Simulation summary

| Crystal | Symmetry | Functional | Result |
|---|---|---|---|
| monoclinic NiP2 | C2/c | DFT (r2SCAN) | Ni-site V_zz -3.78 ×10²¹ V/m²; η_Q(Ni) 0.29; magnitude of C_Q(Ni) 14.8 MHz; highest nuclear quadrupole resonance frequency of nickel 7.51 MHz; P-site V_zz -6.92 ×10²¹ V/m²; η_Q(P) 0.54 |
| rhombohedral ScRh4Zn3 | R-3m | DFT (r2SCAN) | nearest-neighbour Rh–Zn distance 2.56 Å; nearest-neighbour Sc–Rh distance 2.65 Å |
| triclinic C20H26O16Zn2 | P-1 | r2SCAN+rVV10 | ⟨q_Bader⟩(Zn) 1.43 e; ⟨q_Bader⟩(H) 0.33 e; ⟨q_Bader⟩(C) 0.43 e; ⟨q_Bader⟩(O) -1.25 e |
| SnRuIrO6 | P42nm | r2SCAN shifted to the HSE06 gap | refractive index at 589 nm (E ⊥ c) 3.16; refractive index at 589 nm for light polarized along c 2.82 |
| triclinic Na2Ra2UO2S4 | P-1 | DFT (r2SCAN) | energy separation between the two highest valence bands 0.05 eV |
| orthorhombic La6PtZn5 | Cmmm | DFT (r2SCAN) | ⟨q_Bader⟩(La) 1.22 e; ⟨q_Bader⟩(Pt) -1.96 e; ⟨q_Bader⟩(Zn) -1.07 e |
| monoclinic La11Co4Ge6 | C2/m | DFT (r2SCAN) | average Bader volume of La 25.7 Å3; average Bader volume of Co 19.2 Å3; average Bader volume of Ge 33.1 Å3 |
| ZnAlSbTe | R3m | r2SCAN+rVV10 | bulk modulus 54 GPa |
| triclinic Y3AgO6 | P-1 | DFT (r2SCAN) | stiffness coefficient c24 -7.6 GPa; stiffness coefficient c25 -10.4 GPa; stiffness coefficient c26 12.6 GPa; stiffness coefficient c34 -6.0 GPa; stiffness coefficient c35 -25.5 GPa; stiffness coefficient c36 -3.9 GPa |
| ThPdP2 | I-4m2 | DFT (r2SCAN) | enthalpy of formation -1.17 eV per atom |
| orthorhombic TlAg6O8(NO3) | Fmm2 | DFT (r2SCAN) | Tl-site V_zz -0.69 ×10²¹ V/m²; η_Q(Tl) 0.14; N-site V_zz -0.98 ×10²¹ V/m²; η_Q(N) 0.15; magnitude of C_Q(N) 0.482 MHz; highest nuclear quadrupole resonance frequency of nitrogen 0.380 MHz |
| monoclinic InCrS3 | P21/m | r2SCAN+rVV10 shifted to the HSE06 gap | n_∞ 2.86; clamped-ion dielectric permittivity ε(∞) 8.18; refractive index n (λ = 589 nm) 3.30; long-wavelength Δn 0.207; birefringence at 589 nm 0.331; lowest photon energy with direct absorption coefficient α_dir ≥ 1 μm⁻¹ 2.22 eV |
| orthorhombic SrGaSi | Pmmm | DFT (r2SCAN) | product of resistivity and electron mean free path along the least favourable axis 37.8 ×10⁻¹⁶ Ω m² |
| rhombohedral RbIO3 | R3m | r2SCAN shifted to the HSE06 gap | refractive index at 589 nm (E ⊥ c) 1.99; refractive index at 589 nm for light polarized along c 1.78 |
| orthorhombic LaNiGe2 | Cmcm | DFT (r2SCAN) | enthalpy of formation -0.81 eV per atom |
| Lu2GeI2 | R-3m | hybrid DFT (HSE06) | theoretical E_g^dir 1.13 eV; theoretical fundamental gap including spin–orbit effects 0.42 eV; theoretical minimum direct band gap with spin-orbit coupling 1.11 eV |